Calculated properties

tin copper oxide SnCuO2 (P4mm, No. 99) by PBE+D3(BJ) (remark: without LO-TO splitting) -> highest optical phonon frequency at Γ 517 cm-1